Calculated properties

According to r²SCAN, monoclinic VNi6Pt2 (C2/m, monoclinic) has a theoretical electronic band gap of 0.00 eV.